Calculated properties

| formula | space group | functional | remark | ΔE_mix vs. P63/mmc LaAuSi and P63/mmc LaAgSi [meV atom⁻¹] |
|---|---|---|---|---|
| La₂AgAuSi₂ | C2/m, monoclinic | PET-OMAD-S (machine-learned potential) | doubtful: the cell and its end members may not have kept one structure | 2.063 |